Calculated properties

Compound	Case	Method	Remark	Mean internuclear distance r of the bonds taking part in the stretch [Å]	Cartesian harmonic force constant k coupling the two atoms along their bond [eV/Å²]
α-cristobalite SiO2(101) with 4.9 single silanols per nm²	band of the Zr-O stretch of O bonded to Hf and Zr (mixed with the skeletal bend at Hf bonded to five O; skeletal bend at Zr bonded to three Cl and two O; one mode per cell) at the reacting site after the step Hf-O-H* + ZrCl4 → Hf-O-ZrCl3* + HCl (earlier: HfCl4 binds at O-H and loses Cl as HCl, then H2O replaces the grafted group's Cl with OH, releasing HCl (three times)), 1.6 nm² cell	r2SCAN+rVV10	the product may have lower forms	1.948	16.5